Calculated properties

With transition-state theory on ωB97M-V//r²SCAN+rVV10, we obtain for the reaction O-H* + Mo(NtBu)2(NMe2)2 → O-Mo(NtBu)2(NMe2)* + HNMe2 (Mo(NtBu)2(NMe2)2 = bis(tert-butylimido)bis(dimethylamido)molybdenum) on amorphous HfO2 with 6.7 OH per 100 Å² of surface (supercell area 2.39 nm², p_gas = 10 Pa) (remark: r2SCAN+rVV10 missed its lab check on sticking probabilities; one patch of a glass that a learned potential made) an Arrhenius parameter Ea for the rate constant from the adsorbed state at 250 °C of 0.30 eV, a log k (base 10, k in s⁻¹) for the surface reaction from the adsorbed state at 250 °C of 10.4, a log10 of the backward rate constant (s⁻¹) at 250 °C of 5.2 and a log10 of the reaction probability at 250 °C of 0.0.